orthorhombic plutonium tribromide (PuBr3) in Cmcm, no. 63, two-dimensional structure, layer count 1 by rVV10+SOC → maximum local spin moment 4.729 μ_B, largest orbital moment magnitude on any atom 2.903 μ_B
RbBeF3 in P212121, neutral H interstitial, 40-atom cell by revM06 (remark: doubtful: differences from other cells or methods may come from unequal k-meshes, smearings or other settings) → maximum local spin moment 0.380 μ_B
trigonal Cl6CrNa3 in P-31c, no. 163 by r2SCAN → maximum local spin moment 2.834 μ_B
triclinic bismuth tantalate, Cr_Bi defect (site 1 of 2), 1/4 substitution by r2SCAN+rVV10 (remark: doubtful: differences from other cells or methods may come from unequal k-meshes, smearings or other settings) → maximum local spin moment 2.575 μ_B
Mn2Co21B6 in Fm-3m, Ni substituting for Co (3-fold site), 1 in 21 by HSE06 → maximum local spin moment 3.983 μ_B
Ta2VO6 in C2/m, (010) surface, 7.4 Å film by LDA → maximum local spin moment 2.546 μ_B
monoclinic Pt3S2Se6V in Pm, no. 6, two-dimensional structure, layer count 1 by r2SCAN+D3(BJ) → maximum local spin moment 1.377 μ_B
trigonal BaO6RhTa in P312, no. 149 by HLE17 → maximum local spin moment 1.002 μ_B
triclinic Cl3H4KMnO2 in P-1, no. 2 by EV93 → maximum local spin moment 4.508 μ_B
tetragonal AsNdOZn in P4/nmm, no. 129 by HSE06 → maximum local spin moment 2.875 μ_B
tetragonal Cl5Cs2Ni(100) in I4mm, no. 107, 14.4 Å thick layer by HISS → maximum local spin moment 1.076 μ_B
Tl2MnCl2Br4 in I4/mmm, (101) surface, 17.1 Å film by r2SCAN+rVV10 → maximum local spin moment 3.099 μ_B